Within LAK on r2SCAN+rVV10 geometries, HfS2 (P-3m1) with Re on 4.17% of the Hf sites (6.2×10²⁰ cm⁻³) (bulk layered crystal, periodic array of neutral dopants, at the undoped r2SCAN+rVV10 lattice, no spin-orbit coupling) (remark: not checked against measurements) is found to have a CBM weight on Re of 11 % and a CB edge exchange splitting (minority spin minus majority spin) of -0.128 eV.